Crystal; Space group; Theory; Maximum ρλ over the transport axes [×10⁻¹⁶ Ω m²]
Sr6Ag5Ga; Immm; r2SCAN; 22.3
HoZnIn; P63/mmc; r2SCAN; 24.7
CaAu4Al3; P4/mmm; r2SCAN; 28.6
NiGa2Al6; Immm; r2SCAN; 18.8